DFT results

bare monoclinic WO3(001), ordered monolayer of the thiol C7H8S (R-SH → RS* + H*, R = benzyl, H* on a surface anion), 3.69 molecules per nm², 2 per cell by rev-vdW-DF2 (remark: this kind of calculation missed its lab check; protons moved, so the layer isn't quite the equation's product) → monolayer thickness (top atom of the uncoated surface to top atom of the molecules, excluding H) 5.2 angstrom